## cubic Sc<sub>2</sub>O<sub>3</sub>, As atom occupying an O lattice site
DD-RSH-CAM results
remark: an unsure finite-size correction; a charge may not be stable; the host's gap may be too wide; this method missed its lab check
transition level (+5/+4) above E<sub>v</sub>: 2.76 eV
transition level (+5/+4) below E<sub>c</sub>: 4.51 eV

## YAl3N4 (space group Cm), interstitial Na, an ordered alloy
HSE06 + a hydrogenic model with r²SCAN's band mass results
remark: a lower state may be missing; the host's gap may be too narrow; this method missed its lab check
donor level (+1/0) above E<sub>v</sub>: 3.70 eV
donor level (+1/0) below E<sub>c</sub>: 0.04 eV